| Compound | Symmetry | Method | Computed band-gap energy [eV] |
|---|---|---|---|
| Ca3Fe4Mo6O24 | P-1 | HSE | 1.67 |
| AgMgNiCl6 | C2/c | HSE | 0.56 |
| NbVCl6 | #162 | HSE | 1.45 |
| HgP2 | #14 | HSE | 0.70 |
| Ba2SrWO6 | #14 | HSE | 4.39 |
| Na2LiRhCl6 | #146 | HSE | 3.70 |
| In(NO3)3·5H2O | #15 | HSE | 5.73 |
| NaCr2CmO8 | I-4m2 | HSE | 3.43 |
| RbKSiTeS2 | #12 | HSE | 3.06 |
| Fe5Rh6Ge | P2/m | HSE | 0.00 |
| KInZrF6 | #163 | HSE | 4.31 |
| Na2TlAsCl6 | R3 | r²SCAN+rVV10 | 3.19 |